DFT results

VF4, sheet | DFT-LDA | E_vac − E_CBM: 7.11 eV
MgScGaO4(11-20) surface (R3m, no. 160), 6.6 Å film | revTPSS | ionisation energy: 5.80 eV